Relaxed structures from a DFT study of N on S's site next to Ta on Mo's site in MoS2 (P63/mmc); 2H polytype, at the measured lattice

They can include metastable forms, forms that only their symmetry keeps from distorting, and reference structures, such as a clean host or a free molecule. Many lattices were held, and may come from another functional. Learned potentials proposed many of the starting structures, and made any amorphous part.

A supercell with the defect (23 Mo, 1 N, 47 S and 1 Ta atoms, charge -1, net moment 1 μB), relaxed in r2SCAN:
72
Lattice="0 10.9777 0 9.507 -5.4889 0 -3.169 0 -12.324" pbc="T T T"
S 6.295 -1.838 -10.803
S -1.582 0.911 -10.816
S 1.602 0.911 -10.819
S 4.718 0.859 -10.798
S -0.001 3.673 -10.819
S 3.167 3.67 -10.816
S 6.322 3.65 -10.818
S -1.6 6.392 -10.817
S 4.735 6.438 -10.801
S 1.613 6.452 -10.797
S 0.008 9.131 -10.821
N 3.188 -1.846 -10.226
Mo 6.344 -3.669 -9.259
Mo -0.005 1.84 -9.27
Mo 3.172 1.842 -9.26
Mo 6.322 1.812 -9.267
Mo -1.594 4.568 -9.266
Mo 1.586 4.586 -9.264
Mo 4.746 4.576 -9.264
Mo -0.016 7.3 -9.263
Mo -1.6 10.054 -9.269
Ta 1.655 -0.962 -9.243
Mo 4.692 -0.98 -9.221
Mo 3.188 7.392 -9.216
S 6.344 -1.839 -7.704
S -1.574 0.905 -7.717
S 1.582 0.941 -7.701
S 4.747 0.899 -7.712
S 6.327 3.648 -7.721
S -0.003 3.666 -7.72
S 3.167 3.672 -7.711
S -1.599 6.393 -7.714
S 1.587 6.409 -7.711
S 4.761 6.397 -7.703
S -0.029 9.129 -7.7
S 3.195 -1.851 -7.519
S 6.339 -3.653 -4.628
S 1.584 -0.906 -4.623
S 4.756 -0.904 -4.624
S 7.925 -0.907 -4.628
S 0.001 1.837 -4.626
S 3.171 1.837 -4.625
S 6.339 1.837 -4.626
S 1.585 4.583 -4.625
S 4.755 4.582 -4.625
S 7.924 4.582 -4.626
S 0.002 7.325 -4.625
S 3.17 7.322 -4.621
Mo 7.924 -4.565 -3.071
Mo 3.173 -1.822 -3.071
Mo 6.341 -1.822 -3.075
Mo 1.586 0.924 -3.07
Mo 4.757 0.923 -3.068
Mo 7.924 0.922 -3.071
Mo 0 3.667 -3.071
Mo 3.171 3.668 -3.071
Mo 6.34 3.667 -3.071
Mo 1.586 6.411 -3.068
Mo 4.757 6.412 -3.069
Mo 0.002 9.156 -3.07
S 6.34 -3.646 -1.515
S 1.587 -0.908 -1.517
S 4.759 -0.91 -1.515
S 7.919 -0.91 -1.516
S 0 1.838 -1.516
S 3.171 1.838 -1.517
S 6.34 1.837 -1.516
S 1.584 4.58 -1.516
S 4.755 4.582 -1.517
S 7.924 4.583 -1.518
S -0.001 7.326 -1.516
S 3.172 7.327 -1.515

A supercell with the defect (23 Mo, 1 N, 47 S and 1 Ta atoms, charge -1, net moment 1 μB), relaxed in HSE06:
72
Lattice="0 10.9777 0 9.507 -5.4889 0 -3.169 0 -12.324" pbc="T T T"
S 6.298 -1.84 -10.787
S -1.581 0.91 -10.8
S 1.601 0.92 -10.806
S 4.718 0.861 -10.782
S -0.002 3.673 -10.802
S 3.168 3.672 -10.801
S 6.32 3.65 -10.801
S -1.602 6.391 -10.802
S 4.738 6.435 -10.785
S 1.611 6.451 -10.781
S 0 9.127 -10.807
N 3.191 -1.848 -10.213
Mo 6.345 -3.669 -9.259
Mo -0.007 1.841 -9.27
Mo 3.173 1.846 -9.26
Mo 6.322 1.811 -9.267
Mo -1.595 4.569 -9.266
Mo 1.587 4.587 -9.264
Mo 4.745 4.576 -9.263
Mo -0.018 7.298 -9.264
Mo -1.602 10.055 -9.269
Ta 1.655 -0.962 -9.245
Mo 4.693 -0.981 -9.223
Mo 3.19 7.391 -9.218
S 6.343 -1.84 -7.721
S -1.573 0.905 -7.733
S 1.583 0.945 -7.716
S 4.745 0.898 -7.73
S 6.326 3.648 -7.737
S -0.003 3.668 -7.736
S 3.167 3.674 -7.727
S -1.601 6.392 -7.729
S 1.587 6.412 -7.729
S 4.762 6.398 -7.72
S -0.032 9.126 -7.716
S 3.199 -1.853 -7.536
S 6.34 -3.653 -4.61
S 1.585 -0.906 -4.607
S 4.757 -0.904 -4.607
S 7.925 -0.907 -4.61
S 0.002 1.837 -4.609
S 3.171 1.837 -4.608
S 6.339 1.837 -4.609
S 1.586 4.583 -4.608
S 4.756 4.582 -4.608
S 7.924 4.582 -4.609
S 0.002 7.325 -4.608
S 3.171 7.323 -4.605
Mo 7.924 -4.565 -3.07
Mo 3.173 -1.822 -3.071
Mo 6.341 -1.822 -3.074
Mo 1.586 0.923 -3.069
Mo 4.757 0.922 -3.068
Mo 7.924 0.921 -3.07
Mo 0.001 3.667 -3.07
Mo 3.171 3.667 -3.07
Mo 6.341 3.666 -3.07
Mo 1.587 6.411 -3.067
Mo 4.757 6.412 -3.069
Mo 0.002 9.155 -3.07
S 6.341 -3.647 -1.531
S 1.587 -0.908 -1.533
S 4.759 -0.91 -1.531
S 7.92 -0.909 -1.532
S 0 1.838 -1.532
S 3.171 1.838 -1.532
S 6.341 1.837 -1.531
S 1.585 4.58 -1.532
S 4.756 4.582 -1.532
S 7.924 4.582 -1.533
S 0 7.326 -1.532
S 3.173 7.327 -1.531

A supercell with the defect (23 Mo, 1 N, 47 S and 1 Ta atoms, charge -1, net moment 1 μB), relaxed in PBEsol:
72
Lattice="0 10.9777 0 9.507 -5.4889 0 -3.169 0 -12.324" pbc="T T T"
S 6.298 -1.842 -10.8
S -1.581 0.906 -10.814
S 1.599 0.914 -10.818
S 4.718 0.857 -10.795
S 6.319 3.646 -10.817
S -0.002 3.67 -10.818
S 3.166 3.668 -10.814
S -1.602 6.389 -10.816
S 1.611 6.447 -10.794
S 4.736 6.43 -10.799
S 0.001 9.126 -10.819
N 3.191 -1.852 -10.221
Mo 6.344 -3.673 -9.261
Mo -0.005 1.838 -9.272
Mo 3.169 1.841 -9.261
Mo 6.32 1.808 -9.269
Mo -1.595 4.565 -9.268
Mo 1.585 4.584 -9.265
Mo 4.745 4.572 -9.265
Mo -0.019 7.298 -9.265
Mo -1.603 10.048 -9.271
Ta 1.653 -0.966 -9.244
Mo 4.692 -0.985 -9.224
Mo 3.188 7.389 -9.219
S 6.343 -1.844 -7.71
S -1.574 0.901 -7.723
S 1.581 0.941 -7.705
S 4.744 0.894 -7.718
S 6.326 3.644 -7.726
S -0.004 3.663 -7.725
S 3.165 3.67 -7.716
S -1.6 6.389 -7.719
S 1.586 6.409 -7.717
S 4.761 6.394 -7.709
S -0.033 9.123 -7.704
S 3.198 -1.857 -7.521
S 6.34 -3.65 -4.623
S 1.585 -0.903 -4.619
S 4.756 -0.9 -4.622
S 7.926 -0.903 -4.623
S 0.003 1.84 -4.62
S 3.171 1.841 -4.619
S 6.34 1.841 -4.621
S 1.587 4.587 -4.619
S 4.756 4.585 -4.619
S 7.925 4.585 -4.62
S 0.003 7.329 -4.62
S 3.171 7.326 -4.618
Mo 7.925 -4.562 -3.069
Mo 3.173 -1.818 -3.071
Mo 6.342 -1.818 -3.075
Mo 1.587 0.927 -3.067
Mo 4.758 0.927 -3.067
Mo 7.925 0.926 -3.069
Mo 0.002 3.671 -3.069
Mo 3.172 3.671 -3.068
Mo 6.341 3.67 -3.068
Mo 1.588 6.415 -3.065
Mo 4.758 6.415 -3.068
Mo 0.003 9.159 -3.068
S 6.341 -3.644 -1.519
S 1.589 -0.905 -1.518
S 4.759 -0.906 -1.52
S 7.921 -0.905 -1.52
S 0 1.842 -1.517
S 3.172 1.841 -1.517
S 6.341 1.839 -1.517
S 1.585 4.584 -1.517
S 4.756 4.586 -1.517
S 7.925 4.586 -1.518
S 0 7.33 -1.517
S 3.174 7.332 -1.516

A supercell with the defect (23 Mo, 1 N, 47 S and 1 Ta atoms, charge -1, net moment 1 μB), relaxed in RPBE:
72
Lattice="0 10.9777 0 9.507 -5.4889 0 -3.169 0 -12.324" pbc="T T T"
S 6.298 -1.841 -10.817
S -1.581 0.907 -10.829
S 1.6 0.915 -10.835
S 4.718 0.859 -10.812
S 6.32 3.648 -10.831
S -0.001 3.671 -10.832
S 3.167 3.669 -10.829
S -1.602 6.39 -10.831
S 1.611 6.449 -10.811
S 4.737 6.433 -10.815
S 0.002 9.127 -10.836
N 3.19 -1.85 -10.247
Mo 6.345 -3.672 -9.26
Mo -0.005 1.838 -9.271
Mo 3.171 1.842 -9.26
Mo 6.321 1.81 -9.268
Mo -1.595 4.566 -9.267
Mo 1.585 4.585 -9.265
Mo 4.746 4.574 -9.264
Mo -0.018 7.298 -9.264
Mo -1.601 10.05 -9.27
Ta 1.65 -0.962 -9.246
Mo 4.695 -0.982 -9.225
Mo 3.189 7.386 -9.22
S 6.344 -1.842 -7.692
S -1.574 0.902 -7.705
S 1.582 0.942 -7.687
S 4.745 0.896 -7.701
S 6.326 3.646 -7.709
S -0.003 3.665 -7.708
S 3.166 3.671 -7.699
S -1.6 6.39 -7.701
S 1.586 6.409 -7.7
S 4.762 6.395 -7.692
S -0.032 9.125 -7.687
S 3.197 -1.855 -7.513
S 6.34 -3.65 -4.638
S 1.585 -0.904 -4.635
S 4.757 -0.902 -4.635
S 7.925 -0.905 -4.639
S 0.002 1.84 -4.637
S 3.172 1.839 -4.636
S 6.34 1.839 -4.637
S 1.585 4.585 -4.637
S 4.756 4.585 -4.637
S 7.924 4.584 -4.637
S 0.002 7.327 -4.637
S 3.171 7.325 -4.633
Mo 7.924 -4.562 -3.069
Mo 3.173 -1.819 -3.069
Mo 6.341 -1.819 -3.072
Mo 1.587 0.926 -3.069
Mo 4.757 0.925 -3.067
Mo 7.924 0.924 -3.069
Mo 0.001 3.67 -3.069
Mo 3.171 3.67 -3.07
Mo 6.341 3.669 -3.07
Mo 1.587 6.414 -3.066
Mo 4.758 6.415 -3.067
Mo 0.002 9.158 -3.069
S 6.341 -3.644 -1.499
S 1.587 -0.906 -1.503
S 4.76 -0.908 -1.5
S 7.92 -0.907 -1.5
S 0 1.841 -1.502
S 3.171 1.84 -1.503
S 6.341 1.839 -1.502
S 1.585 4.582 -1.502
S 4.756 4.584 -1.503
S 7.924 4.585 -1.504
S 0 7.328 -1.502
S 3.173 7.329 -1.5
